Calculated properties

non-crystalline In–Ga–Zn oxide with [In]:[Ga]:[Zn] = 5:1:6, In atom (bonded to 6 O; 2.59 Å from the defect) at an O vacancy holding two H (charge +2; as one H on metal and a hydroxyl; the missing O was bonded to 2 In and 1 Ga; nearest metals Ga at 1.7 Å, In at 2.1 Å, Zn at 3.2 Å, In at 3.3 Å and Zn at 3.4 Å) by r2SCAN (remark: such values missed their lab check, which had only other elements; a learned potential made the glass) → quadrupole coupling constant C_Q of ¹¹⁵In -173 MHz, quadrupolar asymmetry parameter η<sub>Q</sub> 0.42
amorphous InGaZnO<sub>4</sub>, In atom (bonded to 6 O; to 5 O without the defect; 3.02 Å from the defect) at interstitial H (charge -1; as a hydroxyl; nearest metals In at 2.6 Å, Zn at 2.6 Å, Ga at 2.7 Å, Ga at 2.8 Å and In at 3.0 Å) by HSE06 on r2SCAN geometries (remark: such values missed their lab check, which had only other elements; a learned potential made the glass; metals trap two of the electrons, and in HSE06 such forms are almost never as stable as charge +1; includes a lasting rearrangement of the glass) → quadrupole coupling constant C_Q of ¹¹⁵In -337 MHz
non-crystalline In–Ga–Zn oxide with [In]:[Ga]:[Zn] = 1:1:2, In atom (with a share of the trapped electrons; neighbours O at 2.17, 2.18 and 2.28 Å; nearest metal Zn at 2.75 Å; 3.66 Å from the defect) at interstitial H (charge -1; as a hydroxyl; nearest metals Zn at 2.5 Å, Zn at 2.5 Å, Zn at 2.6 Å, Ga at 2.7 Å and In at 2.8 Å) by r2SCAN (remark: such values missed their lab check, which had only other elements; a learned potential made the glass; metals trap two of the electrons, and in HSE06 such forms are almost never as stable as charge +1; includes a lasting rearrangement of the glass) → quadrupole coupling constant C_Q of ¹¹⁵In -386 MHz, quadrupolar asymmetry parameter η<sub>Q</sub> 0.38
non-crystalline In–Ga–Zn oxide with [In]:[Ga]:[Zn] = 5:1:3, In atom (bonded to 6 O; 3.95 Å from the defect) at an O vacancy (charge 0; the missing O was bonded to 3 In and 1 Zn; nearest metals Zn at 1.6 Å, In at 2.0 Å, In at 2.2 Å, In at 2.4 Å and In at 3.6 Å) by LAK on r2SCAN geometries (remark: such values missed their lab check, which had only other elements; a learned potential made the glass; it may ionize in a larger cell) → quadrupole coupling constant C_Q of ¹¹⁵In 198 MHz
non-crystalline In–Ga–Zn oxide with [In]:[Ga]:[Zn] = 4:1:1, In atom (bonded to 5 O at 2.07 to 2.26 Å), defect-free, quenched sample 4 by r2SCAN with semicore states (remark: such values missed their lab check, which had only other elements; a learned potential made the glass) → quadrupole coupling constant C_Q of ¹¹⁵In -206 MHz
non-crystalline In–Ga–Zn oxide with [In]:[Ga]:[Zn] = 4:2:3, In atom (bonded to 6 O at 2.13 to 2.27 Å), defect-free, quenched sample 1 by r2SCAN with semicore states (remark: such values missed their lab check, which had only other elements; a learned potential made the glass) → quadrupole coupling constant C_Q of ¹¹⁵In -129 MHz
amorphous In-Ga-Zn oxide (In:Ga:Zn = 3:1:2), In atom (bonded to 5 O at 2.05 to 2.34 Å), defect-free, quenched sample 7 by LAK on r2SCAN geometries (remark: such values missed their lab check, which had only other elements; a learned potential made the glass; the sign means little, as η is near 1) → quadrupole coupling constant C_Q of ¹¹⁵In -156 MHz
non-crystalline In–Ga–Zn oxide with [In]:[Ga]:[Zn] = 2:1:1, In atom (bonded to 6 O; 3.98 Å from the defect) at interstitial H (charge -1; as H on metal; nearest metals In at 1.9 Å, In at 1.9 Å, In at 2.9 Å, Zn at 3.3 Å and Ga at 3.4 Å) by HSE06 on r2SCAN geometries (remark: such values missed their lab check, which had only other elements; a learned potential made the glass; usually not the lowest form at this charge) → quadrupole coupling constant C_Q of ¹¹⁵In 177 MHz